DFT results

[r²SCAN+rVV10] bare TiN (100) substrate, surface Ti atom (bonded to 5 N, and to C of the adsorbate; 0.1 Å above the adsorbate-free surface's top heavy atom) beside intact adsorbed HCHO, surface concentration Γ = 0.86 nm⁻²: length of the shortest titanium–nitrogen bond = 2.12 Å, longest Ti–N bond length = 2.19 Å, interatomic distance of the Ti-C bond (substrate to adsorbate) = 2.24 Å
[r²SCAN+rVV10] hydroxyl-terminated bixbyite Y₂O₃(111) with 3.1 bridging OH groups per square nanometer, Ti atom (in C6H18N3Ti; bonded to 3 N, and to O of the surface) of the adsorbed product of the step O-H* + Ti(NMe2)4 → O-Ti(NMe2)3* + HNMe2, surface concentration Γ = 0.52 nm⁻² (remark: the product may have lower forms): length of the shortest titanium–nitrogen bond = 1.90 Å, longest Ti–N bond length = 2.03 Å, r(Ti_ads–O_surf) = 1.71 Å, vertical distance above the highest heavy atom of the adsorbate-free surface = 1.6 Å
[r²SCAN+rVV10] bare TiSi₂ (001) substrate (C54 phase), Ti atom (in C6H18N3Ti; bonded to 3 N and H, and to 2 Si of the surface) of reacted TiCp(NMe2)3 (split into C6H18N3Ti (on Si and Ti) and C5H5 (on Ti)), surface concentration Γ = 0.64 nm⁻² (remark: the thin slab distorts; the surface is metastable, as it has a lower form; other products may be lower): length of the shortest titanium–nitrogen bond = 1.98 Å, longest Ti–N bond length = 2.19 Å, length of the Ti–H bond = 2.20 Å, shortest Ti–Si bond length to the surface = 2.52 Å, longest Ti–Si(surf) bond length = 2.72 Å, vertical distance above the highest heavy atom of the adsorbate-free surface = 2.2 Å